Relaxed structures from a DFT study of Hf on Si's site next to interstitial Li in SiO2 (P3221)

They can include metastable forms, forms that only their symmetry keeps from distorting, and reference structures, such as a clean host or a free molecule. Many lattices were held, and may come from another functional. Learned potentials proposed many of the starting structures, and made any amorphous part.

A supercell with the defect (1 Hf, 1 Li, 96 O and 47 Si atoms, net moment 1 μB), relaxed in HSE06:
145
Lattice="-12.2981 4.2602 0 -2.4596 -12.7805 0 7.3788 4.2602 10.8321" pbc="T T T"
Si -8.542 -6.279 0.007
Si -1.161 -2.03 0.02
Si -8.543 2.235 0.03
Si -6.176 -1.997 0.127
O -9.558 -1.968 0.496
O -4.531 -10.26 0.612
O -11.955 -5.969 0.614
O -2.159 -5.994 0.631
O -7.053 2.405 0.603
O -7.09 -6.008 0.652
O -12.03 2.474 0.714
O -4.716 -1.724 0.763
O -2.088 -10.972 1.111
O -4.61 -6.781 1.095
O -12.026 -2.557 1.122
O -9.548 -6.795 1.16
O -2.212 -2.503 1.156
O -9.548 1.804 1.212
O -4.534 1.92 1.175
O -7.159 -2.513 1.302
Si -3.531 -10.748 1.772
Si -11.015 -6.57 1.788
Si -6.045 -6.523 1.767
Si -1.161 -6.515 1.785
Si -8.713 -2.478 1.78
Si -3.636 -2.238 1.835
Si -6.017 2.086 1.793
Si -10.995 2.034 1.877
O -9.184 -3.947 2.279
O -11.593 -7.959 2.367
O -6.54 -7.893 2.43
O -1.559 0.635 2.429
O -1.702 -7.875 2.451
O -11.449 0.621 2.503
O -4.139 -3.565 2.566
O -6.316 0.763 2.618
O -6.07 3.308 2.85
O -5.922 -5.438 2.942
O -1.057 -5.387 2.929
O -3.509 -9.67 2.967
O -3.498 -1.052 2.955
O 1.31 -1.092 3.028
O -10.994 -5.569 3.056
O -8.974 -1.548 3.052
Si -7.515 -8.469 3.571
Si -2.617 -8.499 3.62
Si -10.043 -4.381 3.585
Si -0.101 -4.297 3.623
Hf -7.922 -0.017 3.617
Li -5.019 -0.002 3.639
Si -2.447 0.01 3.599
Si -10.053 4.351 3.613
Si -5.044 -4.317 3.67
O -10.976 -3.229 4.219
O 1.294 1.28 4.153
O -8.924 1.545 4.184
O -3.593 -7.395 4.257
O -8.391 -7.339 4.292
O -1.021 -3.148 4.277
O -3.482 1.084 4.256
O -6.08 -3.349 4.405
O -6.327 -0.798 4.628
O -4.125 3.592 4.678
O -1.701 -9.062 4.821
O 0.786 -4.977 4.781
O -9.069 -4.881 4.773
O -4.049 -4.91 4.788
O -1.589 -0.651 4.767
O -9.148 3.957 4.903
Si 1.3 -6.378 5.39
Si -3.608 -6.305 5.446
Si -6.02 -2.121 5.45
Si -1.07 -2.03 5.431
Si -3.615 2.258 5.393
Si 1.273 2.307 5.4
Si -8.656 2.504 5.433
Si -8.543 -6.239 5.454
O -7.105 2.551 5.917
O -4.52 -1.962 6.03
O -9.543 -1.87 6.037
O -2.155 -6.12 6.104
O -7.116 -5.967 6.144
O 0.371 -1.714 6.058
O -2.187 2.498 6.075
O 2.719 2.528 6.066
O -4.683 1.753 6.482
O 0.27 1.755 6.544
O 0.307 -6.865 6.569
O -4.651 -6.774 6.58
O -2.048 -2.545 6.601
O -7.124 6.017 6.575
O -7.042 -2.441 6.651
O 2.821 -2.251 6.738
Si -6.145 2.034 7.113
Si -3.526 -2.381 7.218
Si -8.529 -2.259 7.229
Si -1.167 1.994 7.226
Si 3.723 2.03 7.224
Si -1.12 -6.574 7.255
Si -6.086 -6.511 7.257
Si 1.317 -2.157 7.287
O -6.657 0.652 7.756
O -4.019 -3.757 7.886
O -9 -3.638 7.912
O 0.816 -3.572 7.855
O -1.695 0.613 7.86
O 3.162 0.689 7.915
O -4.154 4.879 7.868
O -1.646 -7.907 7.988
O -3.515 -1.23 8.342
O -6.058 3.146 8.283
O -5.972 -5.42 8.437
O -0.998 -5.398 8.352
O 3.781 -5.361 8.355
O -1.084 3.114 8.378
O 3.833 3.161 8.371
O 1.268 -1.059 8.468
Si 2.331 -8.517 9.042
Si -5.008 -4.286 9.048
Si -0.095 -4.24 9.005
Si -2.629 -0.059 8.995
Si -7.534 0.025 8.956
Si -5.1 4.228 8.998
Si 2.255 0.055 9.087
Si -0.189 4.25 9.087
O -5.921 -3.096 9.63
O 3.868 -3.083 9.628
O -3.659 1.026 9.59
O 1.41 -7.374 9.703
O -1.062 -3.15 9.689
O -6.001 5.357 9.708
O -1.167 5.382 9.689
O 1.326 1.161 9.792
O 0.896 -4.835 10.128
O -6.559 -0.604 10.083
O -4.172 3.538 10.12
O -4.108 -4.882 10.241
O -1.694 -0.654 10.166
O 3.239 -0.59 10.193
O 5.708 3.606 10.195
O 0.673 3.629 10.301
Si 1.382 -6.203 10.812
Si -6.016 -1.957 10.767
Si 3.777 -1.982 10.795
Si -3.671 2.147 10.75
